At the r²SCAN level, an interstitial B atom in hexagonal Hf3YN4 in P63/mmc shows a change in total magnetization of the cell upon insertion of one B atom of 0.00 μ_B. According to r²SCAN, an interstitial B atom in monoclinic Hf5ScN6 in C2/m has a change in total magnetization of the cell upon insertion of one B atom of 0.00 μ_B. According to r²SCAN, an interstitial B atom in hexagonal AlTa4C3 in P63/mmc has a change in total magnetization of the cell upon insertion of one B atom of 0.00 μ_B.